DFT results

Compound & Space group & Case & Method & Remark & Result \\
\hline
α-cristobalite SiO2(101) with 4.9 single silanols per nm² & - & etch step (*O)ZrF3 + H2O(g) → *OH + ZrF3(OH)(g) (H2O breaking the last Zr-O back bond; once the site has reacted with 2 HF; Zr in place of the reacting Si atom; the site also has a dative bond to *OH), 1.63 nm² cell & HSE06-D3(BJ)//r2SCAN+rVV10 with a ωB97M-V cluster correction & r2SCAN+rVV10 missed its lab check on barriers; in some methods the barrier is that of a needless saddle; the saddle may be that of another motion & transition-state energy (relative to the separated reactants) 0.71 eV; reverse barrier (from the adsorbed state) 1.59 eV; overall barrier (largest rise from any state to a later one, desorption included) 2.44 eV \\
Co(acac)3 adsorbed on Si-terminated CoSi2(111) precovered with 5.4 Cl per nm² & - & 1.49 nm² cell, acac: acetylacetonate & optB88-vdW//rev-vdW-DF2 & the same calculation in rev-vdW-DF2 missed its lab check on clean surfaces & adsorption energy (negative if bound) -1.44 eV; change in adsorption energy from the clean surface (positive if weaker) -0.36 eV \\
bare monoclinic ZrO$_{2}$($\bar{1}$11) substrate & - & ordered monolayer of the phosphonic acid C6H2F5O3P (R-PO(OH)2 → RPO3H* + H*, R = pentafluorophenyl, H* on a surface anion), molecular coverage 2.25 nm⁻², 1 per periodic cell & optB88-vdW on rev-vdW-DF2 geometries & this kind of calculation missed its lab check; such changes were mostly too negative; protons moved, so the layer isn't quite the equation's product & change in work function on coating (the step in the vacuum level, with no band bending) 0.16 eV \\
CoCl$_{2}$* dissociation to CoCl* and Cl* on the Co/Si-terminated CoSi(100) surface with 13.7 preadsorbed Si atoms per nm² & - & slab cell with a surface area of 1.17 nm² & harmonic transition-state theory on rev-vdW-DF2 & this method missed its lab check on clean surfaces' barriers; the surface itself rearranges; the layer rearranges into a higher form than its reference, and a lower one may exist; the saddle has no imaginary mode on a rigid slab & log10 of the backward rate constant in s⁻¹ (300 °C, per site at unit coverages) 4.3 \\
P42/nmc tetragonal HfO$_{2}$ containing 9.38% scandium and 9.38% vanadium on the metal sites & - & zero stress, one Hf$_{26}$Sc$_{3}$V$_{3}$O$_{64}$ special quasirandom structure (SQS) & r2SCAN+rVV10 & this method missed its lab check; the tetragonal cell is distorted, and is tetragonal only on average & energy relative to the polar Pca21 phase -4.6 meV per formula unit \\
Au & Fm$\bar{3}$m & substitutional cobalt (CoAu) & r2SCAN & not checked against measurements & solution energy (against bulk Co) 0.42 eV \\
individual Ag adatom on top of the second pseudomorphic Ag layer on Pt(111) & - & - & transition-state theory on RPBE with PBEsol's prefactor & not checked against measurements; the added element's arrangement is assumed; only a scale, as the barrier is under 3 kT & rate per path of hopping in the easiest direction (25 °C) 5.6e+11 s⁻¹; rate per path of hopping in the easiest direction (100 °C) 6.6e+11 s⁻¹; rate per path of hopping in the easiest direction (250 °C) 8e+11 s⁻¹; rate per path of hopping in the easiest direction (400 °C) 8.9e+11 s⁻¹ \\
the reaction SiH3N(C(CH3)(NCH3))(CH3)* → SiH2N(C(CH3)(NCH3))(CH3)* + H* on Sc/Si-terminated ScSi(010) (axes c < a < b) & - & - & harmonic transition-state theory on optB88-vdW//rev-vdW-DF2 & the same calculation in rev-vdW-DF2 missed its lab check on barriers; it probably has a faster way to split & log10 of the forward rate constant in s⁻¹ (200 °C) 10.9; log10 of the forward rate constant in s⁻¹ (300 °C) 11.3; log10 of the forward rate constant in s⁻¹ (400 °C) 11.7; log10 of the backward rate constant in s⁻¹ (300 °C, per site at unit coverages) 8.1; log10 of the reaction probability per collision from the gas (300 °C) 0.0 \\
single interstitial Zr atom in a-W$_{64}$B$_{20}$N$_{16}$ & - & relaxed from the largest voids, site-averaged & RPBE on r2SCAN geometries & not checked against measurements; a learned potential made the glass & solution energy (against bulk Zr) -0.27 eV \\
amorphous Si4O5N2 & - & reaction Si-O + HCl → Si-Cl + H-O of one molecule with one Si-O bond, at one 1.64 Å bond picked as typical, with the attacked Si bonded to 3 O and 1 N, and the leaving O to 2 Si at an angle of 117° to the bond, in the product & r2SCAN+rVV10 & a learned potential made the glass & distance from the attacked Si to the leaving O 2.93 Å; distance from the attacked Si to the molecule's Cl 2.06 Å; distance from the molecule's Cl to the transferred H 2.16 Å; distance from the leaving O to the transferred H 0.97 Å \\
CH$_{3}$ adsorbed on Ru(0001) already carrying 2.0 CH$_{2}$CHCHCH$_{2}$ adsorbates per square nanometre & - & slab cell with a surface area of 1.02 nm² & r2SCAN+rVV10//rev-vdW-DF2 & the same calculation in rev-vdW-DF2 missed its lab check on clean surfaces & adsorption energy (negative if bound) -2.22 eV; change in adsorption energy from the clean surface (positive if weaker) 0.25 eV \\
(111)-oriented bixbyite Y$_{2}$O$_{3}$ with a hydroxylated surface (bridging OH: 3.1 nm⁻²) & - & band of the symmetric C-H stretch of CH3 bonded to Si (3 modes per cell) at the reacting site after the step O-H* + SiMe3(NMe2) → O-SiMe3* + HNMe2, 1.9 nm² per periodic cell & PBEsol & the product may have lower forms & mean length of the stretching bonds 1.107 Å \\
Ge(110) surface with each topmost Ge atom bonded to one H atom & - & etch step (*Ge)(*GeH)2GeH + HBr(g) → (*GeH)2GeHBr + *GeH (HBr breaking the Ge-Ge back bond), A$_{cell}$ = 1.36 nm² & transition-state theory on rev-vdW-DF2//r2SCAN+rVV10 & r2SCAN+rVV10 missed its lab check on barriers & log10 of the rate of crossing the barrier in s⁻¹ (from the gas at 1 Torr, per free site, 25 °C) -23.9; log10 of the rate of crossing the barrier in s⁻¹ (from the gas at 1 Torr, per free site, 250 °C) -12.3; log10 of the rate of crossing the barrier in s⁻¹ (from the gas at 1 Torr, per free site, 600 °C) -5.9; log10 of the rate constant of crossing the barrier in s⁻¹ (from the adsorbed state, 25 °C) -17.2; log10 of the rate constant of crossing the barrier in s⁻¹ (from the adsorbed state, 250 °C) -4.5 \\
amorphous oxide with a metal composition of In:Ga:Zn = 2:1:3 & - & O atom (neighbours Ga at 2.01 Å (which has 4 O), Ga at 2.01 Å (4 O), Zn at 2.06 Å (4 O), Zn at 2.14 Å (4 O); 2.21 Å from the defect) at an O vacancy (charge +2; the missing O was bonded to 1 In, 1 Ga and 2 Zn; nearest metals Zn at 2.1 Å, Zn at 2.2 Å, In at 2.4 Å, Ga at 2.5 Å and In at 3.0 Å), 1 eV broadening, energies calibrated against the measured ZnO peak & r2SCAN with a full core hole & not checked against measurements; a learned potential made the glass & peak cross-section of the O K-edge absorption (the only peak) 1.83 Mb \\
clean cubic TaN(100) in a distorted geometry & - & surface Ta atom (bonded to 3 N, and to O of the adsorbate; 0.1 Å above the adsorbate-free surface's top heavy atom) beside adsorbed atomic O, at a coverage of 0.65/nm² & RPBE ΔSCF on r2SCAN+rVV10 geometries & its lab check passed, but had no case like this; the thin slab distorts; the surface is metastable, as it has a lower form; a lower magnetic state wasn't used; the slab is probably too thin, so it may be 0.4 eV off; its calibration, in a metal, may not carry over; a bond of the surface opens & core-level Ta 4f7/2 binding energy (from the Fermi level, calibrated to one measured line) 24.05 eV \\
H-passivated Si(110) (initially one H per top-layer Si) with HF added at a coverage of 3.2 nm⁻² & - & recoil ejection of H from the surface, H bonded to 1 surface Si atom and 0.03 Å lower than the highest atom, initial velocity along the outward normal, 1.25 nm² supercell, T = 0 K & RPBE on r2SCAN geometries & the same calculation in r2SCAN missed its lab check on differences between elements' cohesive energies & frozen-atom removal energy (to take neutral H far away with every atom frozen) 3.71 eV \\